acetylacetone (enol) adsorbed on bare rutile SnO2(110), molecular adsorption, coverage 0.78 nm⁻²
functional: r2SCAN+rVV10
remark: at best metastable, as a reacted form is lower in r2SCAN+rVV10
shortest adsorbate–surface O–Sn distance: 2.19 angstrom
largest C-O bond length change upon adsorption: 0.037 angstrom
largest O-H bond length change upon adsorption: -0.025 angstrom
largest change in C–C bond distance upon adsorption: -0.019 angstrom